DFT results

At the hybrid DFT (HSE06) level, In2Al2PSb3 [P1] shows a calculated widest band gap in the vicinity of the Fermi level of 0.886 eV and a calculated E_LUMO − E_HOMO of 0.886 eV. According to DFT (r2SCAN), Co on the Nb site (CoNb) in NbS [P-3m1] (1 of 18 replaced) has a substitution energy of 1.38 eV. At the DFT (PBEsol) level, a neutral Fe-on-Ni antisite (site 4 of 4) in Fe4CoNi7 [P-1] (24-atom cell) shows a near-Fermi-level density of states (DOS, window half-width ≈ 0.4 eV) of 1.001 states/eV per atom, a spin polarization around the Fermi energy of -49.66 %, a net spin magnetization integrated over the cell of 34.92 μB and a largest local magnetic moment (spin contribution) of 2.654 μB. According to hybrid DFT (HSE06), S on the Se site (SSe) in NaGdSe2 [R-3m] (7.14% S substitution) has a net spin magnetization integrated over the cell of 49 μB and a largest local magnetic moment (spin contribution) of 7.027 μB. At the rVV10 level, I on the S site (IS) (site 4 of 4) in TaPt3S4Se4 [P3m1] (1 of 12 replaced) shows a near-Fermi-level density of states (DOS, window half-width ≈ 0.4 eV) of 0.263 states/eV per atom. According to DFT (r2SCAN), RhCo4 [I4/mmm] (remark: without LO-TO splitting) has a highest-frequency Γ mode without LO–TO splitting of 266 cm-1. At the DFT (r2SCAN) level, Al substituting for Ni in Hf4NiSi [P4/mcc] (1 in 4) shows a near-Fermi-level density of states (DOS, window half-width ≈ 0.4 eV) of 0.878 states/eV per atom. According to DFT (r2SCAN), an In3Se(11-20) slab [R-3m] (5.9-Å-thick slab) (remark: doubtful) has a workfunction of 3.95 eV. According to hybrid DFT (HSE06), a neutral Se-site vacancy (VSe) (site 1 of 2) in Cd3ZnSe2Te2 [R3m] (32-site supercell) has a calculated widest band gap in the vicinity of the Fermi level of 1.046 eV and a calculated E_LUMO − E_HOMO of 1.046 eV. At the DFT (PBEsol) level, a Ni4ZnAl3(110) slab [P4/mmm] (4.0-Å-thick slab) (remark: doubtful) shows a near-Fermi-level density of states (DOS, window half-width ≈ 0.2 eV) of 0.646 states/eV per atom. According to DFT (PBEsol), a film, in (010) orientation, of Nb3Pd (film thickness ~9 Å, {110}-oriented with respect to the parent cubic axes, Zr in place of the outermost Nb) has a workfunction of 4.14 eV. At the hybrid DFT (HSE06) level, a TiAg2Al(110) slab [P4/mmm] (8.4-Å-thick slab) shows a workfunction of 4.19 eV. At the HSE03 level, U3Si [I4/mcm] shows a calculated electronic band gap of 0.00 eV. Experimentally, it has a band gap of 0 eV (metallic, no gap). According to PET-MAD-S 1.6 (machine-learned potential), La substituting for Sr in SrZn2Al6 [P4/mmm] (1 in 4) has a substitution energy of -0.77 eV. According to DFT (r2SCAN), an ordered Hf0.8Ti0.2N(100) slab [I4/m] (14.1-Å-thick slab) has an average nearest-neighbor distance of 2.151 angstrom, a geometric slab thickness excluding atomic radii of 13.54 angstrom and a min. internuclear distance of 2.047 angstrom. According to optB86b-vdW, a Sn5S6(010) slab [C2/m] (5.6-Å-thick slab) (remark: doubtful: it includes the strain energy of another functional's geometry) has an E_surf of 0.77 J/m^2.